Simulation summary

Formula & Space group & System & Theory & Result \\
\hline
RuCo2Ni & Cm & at 4 GPa & PBEsol & N(E) within ~0.2 eV of EF 1.463 states/eV per atom; average Fermi velocity 2.423 10⁵ m/s; electron spin polarization in an energy window around EF -6.67 %; highest spin magnetic moment among all atomic sites 1.187 μ_B \\
PtBi2SnO6 & R3 & on the lattice of PtIn2SnO6 & HSE06 & N(E) within ~0.2 eV of EF 0.309 states/eV per atom \\
HfWS2Se2 & P-3m1 & - & rVV10 & N(E) within ~0.2 eV of EF 0.293 states/eV per atom; Voigt–Reuss–Hill shear modulus 29.47 GPa; E_Hill 71.72 GPa; elastic constant C11 131.9 GPa; elastic constant C12 19.61 GPa; elastic constant C13 15.45 GPa \\
Hf2WPt & No. 123 & - & LDA & N(E) within ~0.2 eV of EF 0.658 states/eV per atom; average Fermi velocity 4.584 10⁵ m/s \\